Calculated properties

At the r²SCAN level, Mg2Ag2Zn5Al (P4/mbm) shows an average Bader volume per Mg atom of 6.6 Å3, an average Bader volume per Ag atom of 22.9 Å3, an average Bader volume per Zn atom of 18.6 Å3 and an average Bader volume per Al atom of 16.2 Å3.

At the r²SCAN level, Y₄C₃ (#220) shows an average Bader volume per Y atom of 15.0 Å3 and an average Bader volume per C atom of 20.7 Å3.

At the r²SCAN level, Cu11Ga9 (C2/m) shows an average Bader volume per Cu atom of 12.7 Å3 and an average Bader volume per Ga atom of 14.9 Å3.

At the r²SCAN+rVV10 level, CaMgBi₂ (#139) shows an average Bader volume per Ca atom of 16.0 Å3, an average Bader volume per Mg atom of 7.9 Å3 and an average Bader volume per Bi atom of 46.9 Å3.

At the r²SCAN level, LaCuW₂O₈ (#2) shows an average Bader volume per La atom of 19.1 Å3, an average Bader volume per Cu atom of 15.4 Å3, an average Bader volume per W atom of 9.2 Å3 and an average Bader volume per O atom of 14.3 Å3.

According to r²SCAN+rVV10, CsGdMgS3 (Cmcm) has an average Bader volume per Cs atom of 38.1 Å3, an average Bader volume per Gd atom of 16.8 Å3, an average Bader volume per Mg atom of 6.0 Å3 and an average Bader volume per S atom of 36.5 Å3.

At the r²SCAN+rVV10 level, Ni2PTe2 (P63/mmc) shows an average Bader volume per Ni atom of 10.9 Å3, an average Bader volume per P atom of 15.9 Å3 and an average Bader volume per Te atom of 30.1 Å3.

At the r²SCAN+U level, double perovskite Ca₂FeReO₆ shows an average Bader volume per Ca atom of 11.3 Å3, an average Bader volume per Fe atom of 8.9 Å3, an average Bader volume per Re atom of 9.3 Å3 and an average Bader volume per O atom of 12.6 Å3.